Computed values

| Crystal | System | Method | Remark | Result |
|---|---|---|---|---|
| Mo(C6H6)2 on the Si-terminated (112) surface of tetragonal MoSi2 bearing 1.2 C6H6 species per nm² | slab cell with a surface area of 1.65 nm² | r²SCAN+rVV10//rev-vdW-DF2 | the same calculation in rev-vdW-DF2 missed its lab check on clean surfaces; an adsorbed state may be short-lived | E_ad (negative = bound) -1.11 eV; shift in adsorption energy vs. the clean surface (positive if weaker) 0.01 eV |
| F-precovered Rh(111) (9.9 F per nm²) with adsorbed CH3OH | slab cell with a surface area of 1.01 nm² | r²SCAN+rVV10//rev-vdW-DF2 | the same calculation in rev-vdW-DF2 missed its lab check on clean surfaces; the slab's lower magnetic state isn't used | E_ad (negative = bound) -1.75 eV; shift in adsorption energy vs. the clean surface (positive if weaker) -0.93 eV |
| NH3 on acac-precovered Ru(10-15) (1.8 acac/nm²) | 1.69 nm² cell, acac: acetylacetonate | rev-vdW-DF2 | this method missed its lab check on clean surfaces | E_ad (negative = bound) -1.68 eV |
| RuO4 adsorbed on Ru/Si-terminated CsCl-type RuSi(110) precovered with 16.5 Ru per nm² | slab cell with a surface area of 0.97 nm² | rev-vdW-DF2 | this method missed its lab check on clean surfaces; the surface itself rearranges; it may split as it lands | E_ad (negative = bound) -6.89 eV; shift in adsorption energy vs. the clean surface (positive if weaker) -2.14 eV |
| SiMe3(NMe2) adsorbed on fluorinated α-Al2O3(1-102), with 8.2 terminal F and 8.2 bridging F per nm² | non-dissociative adsorption, θ = 0.82 nm⁻² | rev-vdW-DF2//r²SCAN+rVV10 | not checked against measurements; the surface is metastable, as it has a lower form; a bond of the surface opens | energy of adsorption, negative when adsorption is favorable -2.05 eV |
| CH3 adsorbed on Si-terminated MnP-type RhSi(011) (axes b < a < c) precovered with 8.8 CH3 per nm² | slab cell with a surface area of 1.58 nm² | rev-vdW-DF2 | this method missed its lab check on clean surfaces; the layer rearranges into a lower form than its reference; the search may have missed a lower arrangement of the layer | E_ad (negative = bound) -1.41 eV; shift in adsorption energy vs. the clean surface (positive if weaker) 1.23 eV |
| HNMe2 adsorbed on GaN(10-10), with one F on each top Ga and one H on each top N | non-dissociative adsorption, θ = 1.01 nm⁻² | ωB97M-V//r²SCAN+rVV10 | not checked against measurements | energy of adsorption, negative when adsorption is favorable -0.88 eV |
| Al(C2H5)3 adsorbed on Al/Ni-terminated NiAl(110) precovered with 1.2 iPr-amd per nm² | 1.64 nm² cell, iPr-amd: N,N'-diisopropylacetamidinate | RPBE//rev-vdW-DF2 | the same calculation in rev-vdW-DF2 missed its lab check on clean surfaces; the layer rearranges into a higher form than its reference, and a lower one may exist | E_ad (negative = bound) 1.55 eV |
| CoCp2 adsorbed on Co/Si-terminated CoSi(100) precovered with 6.4 Cl per nm² | slab cell with a surface area of 1.56 nm² | RPBE//rev-vdW-DF2 | the same calculation in rev-vdW-DF2 missed its lab check on clean surfaces; includes a transfer of charge that depends on the cell, and is probably overstated | E_ad (negative = bound) -1.13 eV |
| SiMe3(NMe2) adsorbed on graphite(0001) | non-dissociative adsorption, θ = 0.77 nm⁻² | rev-vdW-DF2//r²SCAN+rVV10 | not checked against measurements | energy of adsorption, negative when adsorption is favorable -0.56 eV |
| adsorbed BCl3 on clean GaP(110) | non-dissociative adsorption, θ = 0.80 nm⁻² | r²SCAN+rVV10 | this method missed its lab check | energy of adsorption, negative when adsorption is favorable -1.42 eV |
| SiH4 on PF3-covered, Si-terminated CoSi2(111) (PF3 coverage 1.8 nm⁻²) | slab cell with a surface area of 1.12 nm² | r²SCAN+rVV10//rev-vdW-DF2 | the same calculation in rev-vdW-DF2 missed its lab check on clean surfaces | E_ad (negative = bound) -0.24 eV; shift in adsorption energy vs. the clean surface (positive if weaker) -0.03 eV |
| pyridine adsorbed on α-cristobalite SiO2(101) with 4.9 NH2 per nm² | non-dissociative adsorption, θ = 0.61 nm⁻² | RPBE-D3//r²SCAN+rVV10 | not checked against measurements; the surface is metastable, as it has a lower form | energy of adsorption, negative when adsorption is favorable -0.55 eV |
| Cl-precovered Mo(321) (7.2 Cl per nm²) with adsorbed SiH4 | slab cell with a surface area of 1.11 nm² | RPBE//rev-vdW-DF2 | the same calculation in rev-vdW-DF2 missed its lab check on clean surfaces; an adsorbed state may be short-lived; it may split as it lands | E_ad (negative = bound) 0.21 eV |
| HBr on the Sc/Si-terminated ScSi(010) surface (c < a < b setting) | - | RPBE//rev-vdW-DF2 | the same calculation in rev-vdW-DF2 missed its lab check; some starts fell apart, so it may be short-lived | E_ad (negative = bound) -0.05 eV |
| cyclo[C(CHCH3)CHCHCHCH] adsorbed on Ni-terminated δ-Ni2Si(100) (axes b < a < c) precovered with 15.3 Si per nm² | 1.05 nm² cell | r²SCAN+rVV10//rev-vdW-DF2 | the same calculation in rev-vdW-DF2 missed its lab check on clean surfaces | E_ad (negative = bound) -2.03 eV; shift in adsorption energy vs. the clean surface (positive if weaker) 0.96 eV |